Crystal & System & Functional & Remark & Result \\
\hline
an isolated pair of neutral Ti and Sn atoms & lowest electronic state found, head-on collision, by centre-of-mass energy & scalar-relativistic LDA & not checked against measurements & classical turning point at 1 eV 1.900 Å; classical turning point at 3 eV 1.810 Å; classical turning point at 10 eV 1.622 Å; classical turning point at 30 eV 1.391 Å; classical turning point at 100 eV 1.108 Å; classical turning point at 300 eV 0.841 Å \\
a 3-atom Cu cluster on bare TiN(100) & unreacted with the surface & GGA-PBEsol & the same calculation in r2SCAN+rVV10 missed its lab check & energy of the heaped or upright form less the flat-lying form 0.07 eV \\
an adlayer of CHC on Al/Rh-terminated RhAl(110) & 1.01 nm² cell & rev-vdW-DF2 & - & work function at a coverage of 8.9 per nm² 3.80 eV; average Bader charge per adsorbate at a coverage of 8.9 nm⁻² -0.72 e; work function at a coverage of 11.9 per nm² 2.75 eV; average Bader charge per adsorbate at a coverage of 11.9 nm⁻² -0.75 e \\
Ti(cyclo[CCHCHCHCH])(CH3)2Cp adsorbed on Si-terminated C54-TiSi2(111) & - & rev-vdW-DF2 & this method missed its lab check & formation energy referenced to solid Ti and gas-phase CH4 and H2 10.78 eV \\
the reaction WO(OH)Cl2* → WOCl2* + OH* on Si-terminated tetragonal WSi2(112) & - & r2SCAN+rVV10//rev-vdW-DF2 & the same calculation in rev-vdW-DF2 missed its lab check; the surface itself rearranges & activation energy (Ea) relative to the adsorbed reactant state 0.02 eV \\
two H sitting in one O vacancy of amorphous In-Ga oxide having In:Ga = 3:1 & mean over sites & r²SCAN & a learned potential made the glass; not checked against measurements; the RPA puts such levels lower in energy & transition level ε(+2/0) measured down from the CBM -1.10 eV; position of the +2/0 charge-state transition below the conduction band bottom, once each charge state has taken any downhill hop -1.00 eV \\
molecular N2 at an interstitial site in a-In-Zn-O (In:Zn atomic ratio 1:5) & at a site beside a void where it rests at charge 0 as an N2 molecule, with N bonded to Zn at 2.48 Å, and N bonded to no metal, Fermi level at the conduction band minimum, against N2 gas & DD-PBE0 & a learned potential made the glass; not checked against measurements; without dispersion; one site in one model & formation energy in charge state 0 2.26 eV \\
gas-phase ligand exchange WH2Cp2 + SiH2Cl2 → WHCp2Cl + SiH3Cl & - & ωB97X-D3(BJ) & - & reacting W-H bond length in reactant 1 1.70 Å; Mayer bond index for the W-H bond that reacts in the first reactant 0.90; q(W) (Hirshfeld, reactant 1) 0.17 e; Si–Cl bond length (reacting bond, second reactant) 2.04 Å; Si-Cl Mayer BO (reacting bond, reactant 2) 1.18; q_Hirshfeld(Si) in reactant 2 0.35 e \\